Simulation summary

Crystal; Case; Functional; Remark; Reaction energy before product desorption, relative to the separated reactants, with the surface annealed [eV]
non-crystalline HfO2 with 6.7 surface OH groups per square nanometer; reaction LaCp3 → La(C5H5)2* + C5H5* (LaCp3 = tris(cyclopentadienyl)lanthanum), in-plane cell area 1.19 nm²; rev-vdW-DF2//r²SCAN+rVV10; "not checked against measurements; one patch of a glass that a learned potential made"; -1.04